Calculated properties

Q: What does PET-MAD-S 1.6 (machine-learned potential) give for L12 Pt3In in Pm-3m (remark: without LO-TO splitting)?
A: The ω<sub>max</sub>(Γ) is 178 cm⁻¹.

Task: estimate the MACE-MPA-0+D3(BJ) (machine-learned potential) result for HfGeO4 in Cmmm (+1.8% shear strain between [001] and [100]) (remark: without LO-TO splitting).
Answer: ω<sub>max</sub>(Γ) 782 cm⁻¹

Q: What does PET-MAD-S 1.6 (machine-learned potential) give for CsGeI2Br in P4/mmm (remark: without LO-TO splitting)?
A: The ω<sub>max</sub>(Γ) is 66 cm⁻¹.

Task: estimate the SevenNet-l3i5 (machine-learned potential) result for rutile titanium dioxide (+1.5% biaxial strain in the (001) plane) (remark: without LO-TO splitting).
Answer: ω<sub>max</sub>(Γ) 736 cm⁻¹
In the lab, unstrained TiO2 (rutile, P42/mnm) shows a highest zone-centre phonon of 24.78 THz (B2g mode, Raman scattering).